Computed values

Compound & Space group & Theory & Result \\
\hline
NaBaTiTaO$_6$ & R3m & at 0 K, r²SCAN+rVV10 & maximum r$_{ij}$^S 80.30 pm/V; constant-strain EO figure of merit n³r in the most favorable direction 935.8 pm/V; max. n³r^S/ε (ε parallel to the field) 8.20 pm/V \\
CsNbB$_2$O$_6$ & Pmn2$_1$ & at 0 K, r²SCAN & maximum r$_{ij}$^S 2.24 pm/V; constant-strain EO figure of merit n³r in the most favorable direction 13.8 pm/V; max. n³r^S/ε (ε parallel to the field) 1.30 pm/V \\
dimorphite (As$_4$S$_3$) & - & at 0 K, the Pockels tensor & maximum r$_{ij}$^S 0.00 pm/V; maximum clamped electro-optic figure of merit n³r/ε (ε along the field) 0.00 pm/V; largest product of refractive index cubed and clamped Pockels coefficient 0.00 pm/V \\
Ag$_4$AsPSe$_6$ & Cm & at 0 K, r²SCAN & maximum r$_{ij}$^S 9.55 pm/V; largest product of refractive index cubed and clamped Pockels coefficient 320.8 pm/V; maximum clamped electro-optic figure of merit n³r/ε (ε along the field) 19.27 pm/V \\
K2PrSbS4 & P-1 & at 0 K, the Pockels tensor & maximum r$_{ij}$^S 0.00 pm/V; maximum clamped electro-optic figure of merit n³r/ε (ε along the field) 0.00 pm/V; largest product of refractive index cubed and clamped Pockels coefficient 0.00 pm/V \\
TbInF$_4$ & Cm & at 0 K, r²SCAN & maximum r$_{ij}$^S 15.17 pm/V; max. n³r^S/ε (ε parallel to the field) 7.13 pm/V; constant-strain EO figure of merit n³r in the most favorable direction 109.5 pm/V \\
LiMg$_2$Si$_4$As$_7$ & P2$_1$ & at 0 K, LDA & maximum r$_{ij}$^S 3.41 pm/V; largest product of refractive index cubed and clamped Pockels coefficient 129.5 pm/V; max. n³r^S/ε (ε parallel to the field) 9.60 pm/V \\
BaSbSe$_2$F & P2$_1$ & at 0 K, r²SCAN+rVV10 & maximum r$_{ij}$^S 22.09 pm/V; largest product of refractive index cubed and clamped Pockels coefficient 443.1 pm/V; maximum clamped electro-optic figure of merit n³r/ε (ε along the field) 35.92 pm/V \\
CuNbO$_3$ & R3c & at 0 K, r²SCAN & maximum r$_{ij}$^S 107.31 pm/V; constant-strain EO figure of merit n³r in the most favorable direction 3249.7 pm/V; max. n³r^S/ε (ε parallel to the field) 28.70 pm/V \\
Ag2GeS3 & Cmc21 & at 0 K, r²SCAN & maximum r$_{ij}$^S 4.90 pm/V; largest product of refractive index cubed and clamped Pockels coefficient 98.1 pm/V; maximum clamped electro-optic figure of merit n³r/ε (ε along the field) 9.84 pm/V \\
LaP5O14 & Pmna & at 0 K, the Pockels tensor & maximum r$_{ij}$^S 0.00 pm/V; max. n³r^S/ε (ε parallel to the field) 0.00 pm/V; constant-strain EO figure of merit n³r in the most favorable direction 0.0 pm/V \\
BeTiN2 & Pna21 & at 0 K, r²SCAN & maximum r$_{ij}$^S 4.99 pm/V; max. n³r^S/ε (ε parallel to the field) 4.06 pm/V; constant-strain EO figure of merit n³r in the most favorable direction 88.4 pm/V \\
KSbSeS & Cc & at 0 K, r²SCAN+rVV10 & maximum r$_{ij}$^S 25.24 pm/V; largest product of refractive index cubed and clamped Pockels coefficient 486.6 pm/V; maximum clamped electro-optic figure of merit n³r/ε (ε along the field) 41.25 pm/V \\
K2LiSi4As5Te2 & Cmc21 & at 0 K, r²SCAN & maximum r$_{ij}$^S 5.35 pm/V; constant-strain EO figure of merit n³r in the most favorable direction 125.7 pm/V; max. n³r^S/ε (ε parallel to the field) 12.77 pm/V \\
LiBe$_4$V$_3$N$_8$ & P-4 & at 0 K, r²SCAN & maximum r$_{ij}$^S 4.22 pm/V; max. n³r^S/ε (ε parallel to the field) 5.51 pm/V; constant-strain EO figure of merit n³r in the most favorable direction 90.0 pm/V \\
AlSbSe3 & Cmc21 & at 0 K, r²SCAN+rVV10 & maximum r$_{ij}$^S 6.06 pm/V; largest product of refractive index cubed and clamped Pockels coefficient 124.5 pm/V; maximum clamped electro-optic figure of merit n³r/ε (ε along the field) 11.65 pm/V \\